{"compound": "monoclinic Sr2CaReO6", "space_group": "#14", "method": "r2SCAN meta-GGA", "spin polarisation of a current along its best direction [%]": 0.0, "largest altermagnetic splitting [eV]": 0.00, "mean altermagnetic splitting [eV]": 0.000, "lead of the best altermagnetic order over the best other [meV per magnetic atom]": -20.4}
{"compound": "MnFeO2(OH)2", "space_group": "P21", "method": "r2SCAN+U", "spin polarisation of a current along its best direction [%]": 0.0, "largest altermagnetic splitting [eV]": 0.00, "mean altermagnetic splitting [eV]": 0.000, "lead of the best altermagnetic order over the best other [meV per magnetic atom]": -31.2}
{"compound": "tetragonal CoF4 (cobalt(IV) fluoride)", "space_group": "#109", "method": "r2SCAN+U", "spin polarisation of a current along its best direction [%]": 0.0, "largest altermagnetic splitting [eV]": 0.00, "mean altermagnetic splitting [eV]": 0.000, "lead of the best altermagnetic order over the best other [meV per magnetic atom]": -1.6}
{"compound": "orthorhombic Li3MnO4 (lithium hypomanganate)", "space_group": "#31", "method": "r2SCAN meta-GGA", "spin polarisation of a current along its best direction [%]": 0.0, "largest altermagnetic splitting [eV]": 0.00, "mean altermagnetic splitting [eV]": 0.000, "lead of the best altermagnetic order over the best other [meV per magnetic atom]": -1.2}
{"compound": "tetragonal MnSb2O4", "space_group": "#135", "method": "r2SCAN meta-GGA", "spin polarisation of a current along its best direction [%]": 0.0, "largest altermagnetic splitting [eV]": 0.00, "mean altermagnetic splitting [eV]": 0.000, "lead of the best altermagnetic order over the best other [meV per magnetic atom]": -25.5}
{"compound": "Cu2UO2(PO4)2", "space_group": "C2/m", "method": "r2SCAN meta-GGA", "spin polarisation of a current along its best direction [%]": 0.0, "largest altermagnetic splitting [eV]": 0.00, "mean altermagnetic splitting [eV]": 0.000, "lead of the best altermagnetic order over the best other [meV per magnetic atom]": -9.2}
{"compound": "tetragonal SrCaMn2Ge2", "space_group": "#99", "method": "r2SCAN meta-GGA", "spin polarisation of a current along its best direction [%]": 0.0, "largest altermagnetic splitting [eV]": 0.00, "mean altermagnetic splitting [eV]": 0.000, "lead of the best altermagnetic order over the best other [meV per magnetic atom]": -1.2}
{"compound": "NbI3", "space_group": "P63/mcm", "method": "r2SCAN+rVV10", "spin polarisation of a current along its best direction [%]": 0.0, "largest altermagnetic splitting [eV]": 0.00, "mean altermagnetic splitting [eV]": 0.000, "lead of the best altermagnetic order over the best other [meV per magnetic atom]": -32.4}
{"compound": "rutile MoO2", "space_group": "P42/mnm", "method": "r2SCAN+U", "spin polarisation of a current along its best direction [%]": 0.0, "largest altermagnetic splitting [eV]": 0.00, "mean altermagnetic splitting [eV]": 0.000, "lead of the best altermagnetic order over the best other [meV per magnetic atom]": -167.0}
{"compound": "SrFe3O4", "space_group": "Pm-3n", "method": "r2SCAN+U", "spin polarisation of a current along its best direction [%]": 0.0, "largest altermagnetic splitting [eV]": 0.00, "mean altermagnetic splitting [eV]": 0.000}
{"compound": "cubic CsCo2F6", "space_group": "#227", "method": "r2SCAN meta-GGA", "spin polarisation of a current along its best direction [%]": 0.0, "largest altermagnetic splitting [eV]": 0.00, "mean altermagnetic splitting [eV]": 0.000, "lead of the best altermagnetic order over the best other [meV per magnetic atom]": -236.4}
{"compound": "CuMn2NTe", "space_group": "P4/mmm", "method": "r2SCAN meta-GGA", "spin polarisation of a current along its best direction [%]": 0.0, "largest altermagnetic splitting [eV]": 0.00, "mean altermagnetic splitting [eV]": 0.000, "lead of the best altermagnetic order over the best other [meV per magnetic atom]": -80.8}
{"compound": "tetragonal Cs2RhCl6", "space_group": "#139", "method": "r2SCAN+rVV10", "spin polarisation of a current along its best direction [%]": 0.0, "largest altermagnetic splitting [eV]": 0.00, "mean altermagnetic splitting [eV]": 0.000, "lead of the best altermagnetic order over the best other [meV per magnetic atom]": -6.5}
{"compound": "monoclinic Mn2NbN3", "space_group": "#9", "method": "r2SCAN meta-GGA", "spin polarisation of a current along its best direction [%]": 0.0, "largest altermagnetic splitting [eV]": 0.00, "mean altermagnetic splitting [eV]": 0.000, "lead of the best altermagnetic order over the best other [meV per magnetic atom]": -3.3}
{"compound": "Co2TeO6", "space_group": "P42/mnm", "method": "r2SCAN+rVV10", "spin polarisation of a current along its best direction [%]": 0.0, "largest altermagnetic splitting [eV]": 0.00, "mean altermagnetic splitting [eV]": 0.000}
{"compound": "γ-manganese(III) oxide hydroxide", "space_group": "#14", "method": "r2SCAN+U", "spin polarisation of a current along its best direction [%]": 0.0, "largest altermagnetic splitting [eV]": 0.00, "mean altermagnetic splitting [eV]": 0.000, "lead of the best altermagnetic order over the best other [meV per magnetic atom]": -43.3}